Crystal; System; Theory; Remark; Result
amorphous Si3N4 with 4.3 NH2 and 4.3 NH per nm²; "reaction Mo(PhEt)2 → Mo(PhEt)* + PhEt (Mo(PhEt)2 = bis(ethylbenzene)molybdenum) at a full inhibitor layer of acetylacetone (enol) (bound by Hacac + NH2* → C5H7O2* + NH3; 3.4 per nm²), less one molecule per cell,, 1.16 nm² cell, gas at 10 Pa"; transition-state theory on HSE06-D3(BJ)//r2SCAN+rVV10; "not checked against measurements; crowded by its periodic images; from a constrained structure, not a true saddle; its edge-sharing tetrahedra may be unusually reactive; one patch of a glass that a learned potential made; the slab has a lower form; the true top may be higher; with estimated vibrations"; log10 of the forward rate constant from the adsorbed state (s⁻¹) at 250 °C -23.8
clean TiN(100); "reaction MoO2Cl2 → MoO2Cl* + Cl* at a full inhibitor layer of butylphosphonic acid (bound by BuPO3H2 → PC4H10O3* + ½ H2; 5.6 per nm²), supercell area 1.78 nm², p_gas = 10 Pa"; transition-state theory on optB88-vdW//r2SCAN+rVV10; "not checked against measurements; from a constrained structure, not a true saddle; its electronic state is in doubt; with estimated vibrations"; log10 of the forward rate constant from the adsorbed state (s⁻¹) at 400 °C -37.3
clean (0001) surface of ruthenium; "reaction Hf(NMe2)4 → Hf(NMe2)3* + NMe2* (Hf(NMe2)4 = tetrakis(dimethylamido)hafnium) at a full inhibitor layer of trimethylamine (bound by NMe3 → C3H8N* + ½ H2; 3.2 per nm²), less one molecule per cell,, supercell area 1.57 nm², p_gas = 10 Pa"; transition-state theory on rev-vdW-DF2//r2SCAN+rVV10; "not checked against measurements; from a constrained structure, not a true saddle; the inhibitors move aside, over an unknown barrier; with estimated vibrations"; log10 of the forward rate constant from the adsorbed state (s⁻¹) at 250 °C 1.9
clean (110) surface of tungsten; "reaction Mo(cht)(CO)3 → Mo(cht)(CO)2* + CO* (Mo(cht)(CO)3 = tricarbonyl(cycloheptatriene)molybdenum) at a full inhibitor layer of acetic acid (bound by AcOH → C2H3O2* + ½ H2; 7.4 per nm²), supercell area 1.48 nm², p_gas = 10 Pa"; transition-state theory on optB88-vdW//r2SCAN+rVV10; "not checked against measurements; from a constrained structure, not a true saddle; with estimated vibrations"; log10 of the forward rate constant from the adsorbed state (s⁻¹) at 250 °C -51.7
clean (111) surface of copper; "reaction Hf(OtBu)4 → C16H35HfO4* + H* (by C-H scission; Hf(OtBu)4 = tetrakis(tert-butoxo)hafnium) at a full inhibitor layer of aniline (bound by aniline → C6H6N* + ½ H2; 5.4 per nm²), supercell area 1.48 nm², p_gas = 10 Pa"; transition-state theory on optB88-vdW//r2SCAN+rVV10; "not checked against measurements; a surface atom is drawn up, over an unknown barrier; from a constrained structure, not a true saddle; with estimated vibrations"; log10 of the forward rate constant from the adsorbed state (s⁻¹) at 250 °C -19.0
dried amorphous SiO2, with strained, exposed Si and 1.4 free OH per nm²; "reaction Hf(NMe2)4 → HfC4H12N2* + C2H6N* + C2H6N* (Hf(NMe2)4 = tetrakis(dimethylamido)hafnium) at a full inhibitor layer of butanethiol (bound by BuSH → C4H9S* + H*; 0.7 per nm²), 1.45 nm² cell, gas at 10 Pa"; transition-state theory on ωB97M-V//r2SCAN+rVV10; "not checked against measurements; an unconfirmed saddle; one patch of a glass that a learned potential made; the slab has a lower form; with estimated vibrations"; log10 of the forward rate constant from the adsorbed state (s⁻¹) at 250 °C 4.3
a-HfO₂ (6.7 OH/nm²); "reaction O-H* + HfCpCl3 → O-Hf(C5H5)Cl2* + HCl (HfCpCl3 = trichloro(cyclopentadienyl)hafnium) at a full inhibitor layer of bis(dimethylamino)dimethylsilane (bound by SiMe2(NMe2)2 + H* → SiC4H12N* + C2H7N; 1.7 per nm²), less one molecule per cell,, supercell area 1.19 nm², p_gas = 10 Pa"; transition-state theory on HSE06-D3(BJ)//r2SCAN+rVV10; "not checked against measurements; from a constrained structure, not a true saddle; one patch of a glass that a learned potential made; with estimated vibrations"; log10 of the forward rate constant from the adsorbed state (s⁻¹) at 250 °C 7.9
clean (110) surface of molybdenum; "reaction [C6H17N2Si]* + MoO2(acac)2 → acac* + [C6H17N2Si]MoO2(acac)* (MoO2(acac)2 = bis(acetylacetonato)dioxomolybdenum) at a full inhibitor layer of bis(dimethylamino)dimethylsilane (bound by SiMe2(NMe2)2 → SiC6H17N2* + ½ H2; 2.0 per nm²), supercell area 1.54 nm², p_gas = 10 Pa"; transition-state theory on optB88-vdW//r2SCAN+rVV10; "not checked against measurements; from a constrained structure, not a true saddle; the adsorbed precursor is ionized, so this holds only at about one per cell; with estimated vibrations"; log10 of the forward rate constant from the adsorbed state (s⁻¹) at 250 °C -27.2